Simulation summary

MoPdSe4 (P21/c) | HSE06 | formation energy from the elements: -0.28 eV/atom
Sc2AlSiGe (Imm2, No. 44) | PBEsol | formation energy from the elements: -0.74 eV/atom
Mg2CuGaSe4 (I-42m) | PBEsol | formation energy from the elements: -0.81 eV/atom
Au2Sn (Cmc21, No. 36) | PET-OMat-S (machine-learned potential) | formation energy from the elements: -0.11 eV/atom
Hf2AlC (R-3m, No. 166) | PBEsol | formation energy from the elements: -0.70 eV/atom
Na3AuI2 (I4/mmm) | r2SCAN | formation energy from the elements: -1.09 eV/atom
Ca2In4S5O3 (Cm, No. 8) | SOGGA (remark: doubtful: it includes the strain energy of another functional's geometry) | formation energy from the elements: -1.32 eV/atom
ZnSiN2 (R3m) | r²SCAN+D3(BJ) | formation energy from the elements: -0.72 eV/atom
Ca2Ir2ZnSi (P4mm) | HSE06 (remark: doubtful: it includes the strain energy of another functional's geometry) | formation energy from the elements: -0.67 eV/atom
KC2N2Br (C2/m, No. 12) | PBEsol | formation energy from the elements: 0.10 eV/atom
Mo2RhNi (P4/mmm) | RPA@r²SCAN | formation energy from the elements: -0.06 eV/atom
Ca3Fe2O5 (Immm, No. 71) | HSE06 | formation energy from the elements: -2.37 eV/atom
Mg3Sc4Ru (P4/mmm, No. 123) | HSE06 (remark: doubtful: it includes the strain energy of another functional's geometry) | formation energy from the elements: -0.30 eV/atom
Sr2SSe (P4/mmm) | PET-OMAD-S (machine-learned potential) | formation energy from the elements: -2.13 eV/atom
Ba3SSe2 (P-3m1, No. 164) | r2SCAN | formation energy from the elements: -2.41 eV/atom
CeTeCl (P4/nmm, No. 129) | r2SCAN | formation energy from the elements: -2.12 eV/atom